WMoS3Te (P3m1), -3% biaxial strain in the (0001) plane | LDA | theoretical electronic band gap 0.5 eV